Simulation summary

Compound  System  Method  Remark  Lower limit of log10 of the uptake rate on Cu(111) over that on HfO2 (150 °C)  Lower limit of log10 of the uptake rate on Cu(111) over that on HfO2 (250 °C)  Lower limit of log10 of the uptake rate on Cu(111) over that on HfO2 (350 °C)  Upper limit of log10 of the uptake rate on Cu(111) over that on HfO2 (150 °C)  Upper limit of log10 of the uptake rate on Cu(111) over that on HfO2 (250 °C)  Upper limit of log10 of the uptake rate on Cu(111) over that on HfO2 (350 °C)
clean Cu(111) surface versus an a-HfO2 surface with 6.7 OH groups per nm²  initial uptake of trichloro(cyclopentadienyl)hafnium with no inhibitor, precursor partial pressure 10 Pa  transition-state theory on optB88-vdW//r²SCAN+rVV10 (no better than guessing on published processes)  r2SCAN+rVV10 missed its lab check on sticking probabilities; first steps on ideal surfaces, not a film's selectivity; one patch of a glass that a learned potential made; the limits are for a further step that takes 1 s or no time; this approach missed its lab check on selectivity; uptake on HfO2 may be too high  -8.9  -10.6  -11.7  0.0  -0.3  -0.8